Computed values

P in place of one Nb atom 1.2 Å below the Si-terminated NbSi2(10-12) surface, P relaxes off the site
functional: rev-vdW-DF2
remark: this method missed its lab check on pure metals
substitution energy (P taken from gaseous PH3 minus 3/2 H2, Nb returned to solid Nb): 1.61 eV

gas-phase electron-impact dissociative ionization Re(OH) + e⁻ → OH⁺ + Re + 2e⁻
functional: ωB97M-V//ωB97X-D3(BJ)
remark: not checked against measurements; includes a large, rough spin-orbit shift
thermochemical threshold energy at 0 K: 16.52 eV

IrF* + H* -> Ir* + HF* on iridium(211)
functional: optB88-vdW//rev-vdW-DF2
remark: the same calculation in rev-vdW-DF2 missed its lab check; the saddle is only one stage's, and another may be higher; DFT didn't follow the whole path
activation barrier from the separately adsorbed reactants: 1.28 eV

gas-phase reaction SiHEt3 → SiEt3 + H
functional: a collision-limit estimate on PBE0-D3(BJ)
remark: not checked against measurements
log10 of an upper bound on the high-pressure rate constant in s⁻¹ (200 °C): -24.3
log10 of an upper bound on the high-pressure rate constant in s⁻¹ (300 °C): -17.1
log10 of an upper bound on the high-pressure rate constant in s⁻¹ (400 °C): -12.1